formula; case; functional; remark; ⁷¹Ga quadrupolar coupling constant C_Q [MHz]; EFG tensor asymmetry
a-InGaZnO4 cooled at a rate of 270 × 10¹² K/s; "Ga atom (bonded to 5 O; to 4 O without the defect; 3.52 Å from the defect) at an O vacancy holding two H (charge 0; as two H on metals; the missing O was bonded to 2 In and 2 Zn; nearest metals Zn at 1.8 Å, Zn at 2.0 Å, In at 2.2 Å, Ga at 3.4 Å and Ga at 3.5 Å)"; r2SCAN; "such values missed their lab check; a learned potential made the glass; includes a lasting rearrangement of the glass; the sign means little, as η is near 1"; -14.0; 0.97